Computed values

Formula; Symmetry; Functional; Surface energy σ [J m-2]
AcAlN2(100) surface; No. 14; r2SCAN+rVV10; 0.9